Calculated properties

When BaPbCl4 (P4/mmm) is calculated with r²SCAN, the K_0 is 37 GPa.
When In2AlP2As (Cm) (same cell size and shape as In2GaP2As) is calculated with PET-MAD-S 1.6 (machine-learned potential), the K_0 is 66 GPa.
When Sc3CoGa3Ge2 (P-62m) is calculated with r²SCAN, the K_0 is 107 GPa.
We ran r²SCAN+rVV10 on Pb3SeTe2 (P-3m1) and found that its K_0 is 47 GPa.